Simulation summary

[r²SCAN] NiSi2 contact to ZnSe(001): interface energy = 0.49 J m⁻²
[r²SCAN] Rh contact to AlAs(110): interface energy = -0.13 J m⁻²
[r²SCAN] Ti5Ge3 contact to Si(111): interface energy = 0.68 J m⁻²
[r²SCAN] MoSi2 contact to Si(001), with Ca segregation: interface energy = 1.46 J m⁻²
[r²SCAN] ZrSi on AlP(110): interface energy = 0.00 J m⁻²
[r²SCAN] PtSi on Si(110), with segregated Er: interface energy = 0.21 J m⁻²
[r²SCAN] Zr5Ge3 contact to ZnO(0001): interface energy = -2.56 J m⁻²
[r²SCAN] NbPt2 on β-Ga2O3(010): interface energy = 1.36 J m⁻²